Task: estimate the r²SCAN+rVV10 result for the (011) surface of Tl4SnS4 in #10.
Answer: surface formation energy 0.29 J m-2

Task: estimate the r²SCAN+rVV10 result for the (110) surface of Na3Cd4SbS8 in P-43m.
Answer: surface formation energy 0.19 J m-2

Task: estimate the r2SCAN result for the (10-13) surface of La5Rh3Se2 in P-3m1.
Answer: surface formation energy 0.76 J m-2

Q: What does r2SCAN give for the (21-31) surface of Ca3Sc2O6 in R-3c?
A: The surface formation energy is 1.22 J m-2.